- WC (P-6m2), N trapped at a vacancy of W, N at W vacancy, 5 W and 1 C neighbours, host C displaced off lattice sites, vacancy formation included, N2 gas and elemental W references: PBEsol on rescaled r2SCAN geometries (remark: not checked against measurements) energy of solution ΔE_sol (ZPE not included) 5.83 eV, dissolution energy with r2SCAN zero-point correction 5.86 eV
- TaN (P-62m), Mo_Ta, lowest-energy inequivalent site, rich limits bounded by the elemental phases or spontaneous vacancy formation, competing compounds not considered: RPBE on r2SCAN geometries (remark: not checked against measurements; may not be converged with the cell's size) dissolution energy of Mo from bulk Mo (Ta-rich) 1.61 eV, dissolution energy of Mo from bulk Mo (N-rich) -0.35 eV
- Pd (Fm-3m), Ar_i, lowest-energy site, relative to Ar gas: r2SCAN+rVV10 on rescaled r2SCAN geometries (remark: not checked against measurements; run without spin, though r2SCAN would give the crystal moments; the small cell strains the interstitial, raising its energy) energy of solution ΔE_sol (ZPE not included) 8.51 eV, dissolution energy with r2SCAN zero-point correction 8.54 eV
- Ti2AlC (P63/mmc), F trapped at a vacancy of C, F neighboring 6 Ti, incl. C vacancy formation, μ_F from F2(g), μ_C from pure C: RPBE on rescaled r2SCAN geometries (remark: not checked against measurements) energy of solution ΔE_sol (ZPE not included) -0.75 eV, dissolution energy with r2SCAN zero-point correction -0.72 eV
- Zr2Al2O7 glass, one triplet O2 molecule, most favorable site in one cell, center to nearest glass atom 1.73 Å before insertion, shortest contact after insertion 2.46 Å for O–O: r2SCAN+rVV10 (remark: not checked against measurements; a learned potential made the glass; bonds of the glass change; the search can miss sites where the gas takes an electron or reacts) E_sol (vs. free gas, < 0 if bound) 0.58 eV, ΔZPE of dissolution 0.05 eV
- Ta2AlC (P63/mmc), B trapped at a vacancy of Ta, B coordinated by 2 Al and 4 Ta, one Al displaced from its own site onto the Ta sublattice, vacancy formation energy included, B supplied by B2H6 with H2 released, removed Ta referenced to elemental Ta: r²SCAN (remark: not checked against measurements; a site further from the vacancy may bind it more) energy of solution ΔE_sol (ZPE not included) 4.34 eV, zero-point-corrected energy of solution ΔE_sol 3.95 eV
- NbAl3 (I4/mmm), Ru_Al, energetically preferred site among the inequivalent ones: optB86b-vdW on r2SCAN geometries (remark: not checked against measurements) heat of solution of ruthenium (references: bulk Ru and bulk Al) 1.20 eV
- Ta5N6 (P63/mcm), Na_Ta, energetically preferred site among the inequivalent ones: r²SCAN (remark: not checked against measurements; the ideal crystal is unstable in this method) heat of solution of sodium (references: bulk Na and bulk Ta) -0.21 eV
- Ti2N (P42/mnm), Nb_Ti, chemical potentials bounded by the elemental phases or spontaneous vacancy formation, competing compounds not considered: optB86b-vdW on r2SCAN geometries (remark: not checked against measurements) dissolution energy of Nb from bulk Nb (Ti-rich) 0.68 eV, dissolution energy of Nb from bulk Nb (N-rich) -1.49 eV
- Au (Fm-3m), N_i, N absorbed from N2 gas into its preferred site, coordinated to 4 Au: PBEsol on rescaled r2SCAN geometries (remark: the same calculation in r2SCAN missed its lab check on heats of solution) energy of solution ΔE_sol (ZPE not included) 3.64 eV, dissolution energy with r2SCAN zero-point correction 3.65 eV
- Ti5Si3 (P63/mcm), C trapped at a vacancy of Si, C coordinated by 6 Ti, vacancy formation energy included, C from CH4 releasing H2, removed Si referenced to elemental Si: PBEsol on rescaled r2SCAN geometries (remark: not checked against measurements) energy of solution ΔE_sol (ZPE not included) 3.23 eV, dissolution energy with r2SCAN zero-point correction 2.68 eV
- V2N (P-31m), Be_V: r²SCAN (remark: not checked against measurements) heat of solution of beryllium (references: bulk Be and bulk V) 1.90 eV